First-principles data

According to hybrid DFT (HSE06), the (As$_{\mathrm{Si}}$ + N$_{\mathrm{i}}$) complex in Si (charge +1, spin 1/2, about C1 symmetry, nucleus: Si with 4 Si at 2.37 to 2.46 Å, 3.3 Å from the atom with the most spin) (remark: this charge is never the stable one) has a net spin on the atom (in its Voronoi cell) of 0.060 electrons, a net s spin on the atom (in its PAW sphere) of 0.011 electrons, a net p spin on the atom (in its PAW sphere) of 0.003 electrons and a net d spin on the atom (in its PAW sphere) of 0.006 electrons. According to r2SCAN on HSE06 geometries, Si$_{\mathrm{C}}$ in 4H-SiC (space group No. 186) (4H polytype, charge +1, spin 1/2, on the quasi-cubic site of C, about C1 symmetry, nucleus: C with 4 Si at 1.85 to 1.90 Å, 3.18 Å from the atom with the most spin) has a net spin on the atom (in its Voronoi cell) of 0.032 electrons. According to DD-PBE0 on HSE06 geometries, Cr$_{\mathrm{Hf}}$ in m-HfO$_{2}$ (charge -1, spin 3/2, about C1 symmetry, nucleus: Hf with 7 O at 2.04 to 2.27 Å, 3.29 Å from the atom with the most spin) has a net spin on the atom (in its Voronoi cell) of 0.004 electrons.